Simulation summary

| compound | symmetry | case | theory | result |
|---|---|---|---|---|
| LaN3O6 | #160 | -3.6% biaxial strain in the (0001) plane, other dimensions held | DFT (PBEsol) | average nearest-neighbor distance 1.379 Å; minimum first-shell coordination distance d_min of O 1.251 Å; maximum distance from O to its first-shell neighbors 1.259 Å |
| Ga4PAsSb2 | #160 | on the lattice of Al4PAsSb2 | DFT (PBE) | average nearest-neighbor distance 2.515 Å; average Ga-site bond length (4 nearest neighbors) 2.570 Å |
| Mn2STe | #8 | on the lattice of Cd2STe | DFT (PBE) | average nearest-neighbor distance 2.632 Å; average Mn-site bond length (4 nearest neighbors) 2.726 Å |
| BaPb2Sn3O9 | #123 | +3% biaxial strain in the (001) plane, other dimensions held | DFT (PBE) | average nearest-neighbor distance 2.275 Å; minimum first-shell coordination distance d_min of Sn 2.055 Å; maximum distance from Sn to its first-shell neighbors 2.136 Å |
| ZrVSi2 | #71 | on the lattice of TiVSi2 | DFT (PBEsol) | average nearest-neighbor distance 2.500 Å; average Zr-site bond length (12 nearest neighbors) 2.687 Å |
| Bi2Te2Se | - | two-dimensional crystal, +3% biaxial strain in its plane | DFT (PBE) | average nearest-neighbor distance 3.073 Å; z_max − z_min of the atomic positions 7.199 Å; minimum first-shell coordination distance d_min of Bi 2.936 Å; maximum distance from Bi to its first-shell neighbors 3.305 Å |
| Pd5Hg | #156 | +1% biaxial strain in the (11-20) plane, other dimensions held | DFT (PBE) | average nearest-neighbor distance 2.812 Å; minimum first-shell coordination distance d_min of Hg 2.880 Å; maximum distance from Hg to its first-shell neighbors 2.918 Å |
| Pb2SSe | - | two-dimensional crystal, +2% biaxial strain in its plane | DFT (PBEsol) | average nearest-neighbor distance 2.712 Å; z_max − z_min of the atomic positions 2.759 Å; minimum first-shell coordination distance d_min of Se 2.768 Å; maximum distance from Se to its first-shell neighbors 3.127 Å |
| FeMoPSb | #156 | on the lattice of FeMoPAs | DFT (PBEsol) | average nearest-neighbor distance 2.290 Å; average Sb-site bond length (6 nearest neighbors) 2.515 Å |
| ScCrFeCoO6 | #146 | +0.75% shear strain between [1-100] and [0001] | DFT (PBEsol) | average nearest-neighbor distance 1.937 Å; minimum first-shell coordination distance d_min of Fe 1.956 Å; maximum distance from Fe to its first-shell neighbors 2.119 Å |
| bismuthyl bromide (BiOBr) | - | two-dimensional crystal | DFT (PBEsol) | average nearest-neighbor distance 2.600 Å; z_max − z_min of the atomic positions 5.657 Å; a 3.890 Å; average Bi-site bond length (4 nearest neighbors) 2.317 Å |
| Sc2InGaO6 | R3 | -3.6% biaxial strain in the (0001) plane, other dimensions held | DFT (PBEsol) | average nearest-neighbor distance 1.967 Å; minimum first-shell coordination distance d_min of O 1.913 Å; maximum distance from O to its first-shell neighbors 2.232 Å |
| Hf2ZrS6 | #164 | +4.5% shear strain between [11-20] and [1-100] | PBE+D3(BJ) | average nearest-neighbor distance 2.529 Å; minimum first-shell coordination distance d_min of S 2.526 Å; maximum distance from S to its first-shell neighbors 2.569 Å |
| TaVO5 | #65 | on the lattice of TaNbO5 | r2SCAN meta-GGA | average nearest-neighbor distance 1.887 Å; average V-site bond length (5 nearest neighbors) 1.887 Å |
| beta-mercury(I) molybdate | #14 | +2.4% uniaxial strain along [001], other dimensions held | r²SCAN+D3(BJ) | average nearest-neighbor distance 1.890 Å; minimum first-shell coordination distance d_min of Hg 2.171 Å; maximum distance from Hg to its first-shell neighbors 2.206 Å |
| Ba3SrZr2Nb2O12 | #107 | +1% uniaxial strain along [001], other dimensions held | DFT (PBEsol) | average nearest-neighbor distance 2.216 Å; minimum first-shell coordination distance d_min of Ba 2.899 Å; maximum distance from Ba to its first-shell neighbors 2.989 Å |
| Sn3SiO8 | #71 | +2.25% biaxial strain in the (001) plane, other dimensions held | DFT (PBEsol) | average nearest-neighbor distance 1.927 Å; minimum first-shell coordination distance d_min of O 1.844 Å; maximum distance from O to its first-shell neighbors 2.084 Å |
| Al5BN6 | #146 | +2.4% uniaxial strain along [0001], other dimensions held | DFT (PBEsol) | average nearest-neighbor distance 1.772 Å; minimum first-shell coordination distance d_min of B 1.647 Å; maximum distance from B to its first-shell neighbors 1.695 Å |
| ErReAu4 | #216 | on the lattice of ErRePt4 | DFT (PBEsol) | average nearest-neighbor distance 2.755 Å; average Au-site bond length (6 nearest neighbors) 2.610 Å |
| aluminum monophosphide (AlP) | #186 | on the lattice of AlAs | DFT (PBEsol) | average nearest-neighbor distance 2.457 Å; average P-site bond length (4 nearest neighbors) 2.460 Å |
| La3ScO6 | #8 | on the lattice of La3YO6 | r2SCAN meta-GGA | average nearest-neighbor distance 2.270 Å; average Sc-site bond length (7 nearest neighbors) 2.482 Å |
| Al3GaAs4 | #215 | +4.5% biaxial strain in the (111) plane, other dimensions held | DFT (PBE) | average nearest-neighbor distance 2.520 Å; minimum first-shell coordination distance d_min of Ga 2.533 Å; maximum distance from Ga to its first-shell neighbors 2.592 Å |
| SrZnSn2O6 | #146 | on the lattice of ZnCdSn2O6 | DFT (PBEsol) | average nearest-neighbor distance 2.059 Å; average Sr-site bond length (6 nearest neighbors) 2.467 Å |
| Cu2NbN2Br | #187 | +4.5% biaxial strain in the (10-10) plane, other dimensions held | DFT-LDA | average nearest-neighbor distance 2.127 Å; minimum first-shell coordination distance d_min of Br 2.549 Å; maximum distance from Br to its first-shell neighbors 2.549 Å |
| Ga4TeSeS2 | - | two-dimensional crystal | DFT (PBE) | average nearest-neighbor distance 2.425 Å; z_max − z_min of the atomic positions 5.054 Å; a 3.813 Å; length of lattice vector b 6.559 Å; average Ga-site bond length (4 nearest neighbors) 2.479 Å |
| AgAl3 | #65 | +1.6% uniaxial strain along [010], other dimensions held | DFT (PBEsol) | average nearest-neighbor distance 2.833 Å; minimum first-shell coordination distance d_min of Al 2.833 Å; maximum distance from Al to its first-shell neighbors 2.870 Å |
| SbAlSe2Te | #160 | on the lattice of SbGaSe2Te | PBE+D3(BJ) | average nearest-neighbor distance 2.747 Å; average Al-site bond length (6 nearest neighbors) 2.736 Å |
| C11b niobium disilicide | - | +1% biaxial strain in the (001) plane, other dimensions held | DFT-LDA | average nearest-neighbor distance 2.685 Å; minimum first-shell coordination distance d_min of Nb 2.689 Å; maximum distance from Nb to its first-shell neighbors 2.717 Å |
| Hg2Ga | #189 | on the lattice of Ag2Ga | DFT (PBE) | average nearest-neighbor distance 2.789 Å; average first-shell bond length around the Hg site 2.941 Å |
| 21R-carborundum | #160 | +1.6% biaxial strain in the (0001) plane, other dimensions held | DFT (PBE) | average nearest-neighbor distance 1.906 Å; minimum first-shell coordination distance d_min of Si 1.904 Å; maximum distance from Si to its first-shell neighbors 1.921 Å |
| MnPTe3 | - | two-dimensional crystal, -3% biaxial strain in its plane | DFT-LDA | average nearest-neighbor distance 2.456 Å; z_max − z_min of the atomic positions 3.208 Å; minimum first-shell coordination distance d_min of Mn 2.549 Å; maximum distance from Mn to its first-shell neighbors 2.549 Å |
| LiCu3 | #139 | -1.5% biaxial strain in the (110) plane, other dimensions held | DFT (PBE) | average nearest-neighbor distance 2.542 Å; minimum first-shell coordination distance d_min of Cu 2.542 Å; maximum distance from Cu to its first-shell neighbors 2.580 Å |